optB88-vdW predicts that trigonal Rb₂PtC₂ (space group P3̄m1) has an average electron effective mass of 0.30 m_0.

PBE+D3 predicts that monoclinic LiAsSe₂ (space group Cc) (remark: doubtful) has an average electron effective mass of 0.28 m_0.

GGA-PBEsol gives trigonal ordered In₀.₂₅Ga₀.₂₅Al₀.₅N (space group P3m1) an average electron effective mass of 0.20 m_0.

GGA-PBE gives tetragonal ZrO₂ an average electron effective mass of 0.79 m_0.

GGA-PBEsol gives In2GaAl3N6 (space group Cm) (-0.75% biaxial strain in the (001) plane) an average electron effective mass of 0.20 m_0.

GGA-PBEsol gives SnGe3Si2N8 (space group Pm) an average electron effective mass of 0.31 m_0.

LAK predicts that hexagonal Ca₂BiH (space group P6̄m2) (at 6 GPa) has an average electron effective mass of 1.08 m_0.

GGA-PBE predicts that Ga2AlBN4 (space group Cm) has an average electron effective mass of 0.30 m_0.